We ran r2SCAN+rVV10 on KAg$_{2}$PS$_{4}$ (#121) and found that its ω$_{max}$(Γ) without LO-TO splitting is 531 cm^-1, its strongest IR peak wavenumber is 531 cm^-1, its ratio of strongest-line to total infrared intensity (I$_{max}$/I$_{tot}$) is 46 %, its integrated molar absorption coefficient of the strongest IR line is 998 km/mol per formula unit and its total IR intensity per unit volume is 12.39 km/mol per Å³.